Task: estimate the r²SCAN+rVV10 result for non-crystalline Nb-W-O (cation ratio Nb:W = 81:19) (remark: a learned potential made the glass).
Answer: average coordination number of the cations 5.50, average bond distance 1.937 Å and E_form -2.69 eV/atom